Simulation summary

OrbMol (a learned potential, on PBE0 structures) gives H$_3$Si–I bond activation via SnHF insertion a binding energy of the complex of 40.86 kJ/mol and a reaction energy of -71.85 kJ/mol.
CCSD(T) (PySCF, jul-cc-pV(D+d)Z) predicts that the reaction in which CF$_2$ inserts into the bond between H$_3$Si and NH$_2$ has a binding energy of the complex of -5.35 kJ/mol, an insertion barrier of 5.25 kJ/mol and a reaction energy of -177.83 kJ/mol.
OrbMol (a learned potential, on PBE0 structures) predicts that the insertion of AlF into H3Sn-PH2 has a binding energy of the complex of 14.34 kJ/mol, an insertion barrier of 122.91 kJ/mol and a reaction energy of -27.63 kJ/mol.
CCSD(T) at the basis limit predicts that the insertion of AlCl into H3Si-OH has a binding energy of the complex of 30.83 kJ/mol, an insertion barrier of 42.94 kJ/mol and a reaction energy of -121.95 kJ/mol.
OrbMol (a learned potential, on PBE0 structures) gives H$_3$Si–F bond activation via SiHF insertion a binding energy of the complex of 23.83 kJ/mol, an insertion barrier of 20.44 kJ/mol and a reaction energy of -192.91 kJ/mol.
ωB97M-V (PySCF) predicts that H$_3$Si–Cl bond activation via SiHF insertion has a binding energy of the complex of 22.54 kJ/mol, an insertion barrier of 13.15 kJ/mol and a reaction energy of -186.29 kJ/mol.